r2SCAN+SOC run on (10-10)-oriented hexagonal SnSc2N surface in P63/mmc, 14.1 Å thick film finished: density of states within about 0.2 eV of the Fermi level = 0.521 states/eV per atom
DFT-PBEsol run on ZrTi2C3 in I4/mmm, B substituting for C (next to 2 Ti and 4 Zr), 1 in 15 finished: density of states within about 0.4 eV of the Fermi level = 0.173 states/eV per atom
r2SCAN+SOC run on HfPd2Ag in P4/mmm, Ta substituting for Hf, 1 in 8 (remark: doubtful: it includes the strain energy of another functional's geometry) finished: substitution energy = 1.63 eV
rVV10 run on Sb6S2Te7 in P-1, neutral Sb vacancy (next to 2 S and 4 Te), 30-atom cell, from the pure elements (remark: doubtful) finished: formation energy = 1.17 eV
r2SCAN+SOC run on hexagonal CuYSi in P63/mmc, Sc-on-Y substitution (ScY), substituted fraction x = 1/8 finished: substitution energy = 0.44 eV
DFT-HSE06 run on La4Si2Sb in I-42d, Cu substituting for Si, 1 in 8 finished: substitution energy = 1.81 eV
LAK run on (010)-oriented monoclinic Ge6TeSe5 surface in Cm, 17.8 Å thick film finished: ionization potential = 4.91 eV
DFT-r2SCAN run on tetragonal Ti2ZrHfN4 in P4/mmm, Ge-on-Ti substitution (GeTi), substituted fraction x = 1/8 finished: lattice constant a = 3.143 Å, lattice constant c = 8.874 Å, mean distance from the doped site to its 6 nearest neighbours = 2.282 Å, change in volume per atom = 1.512 %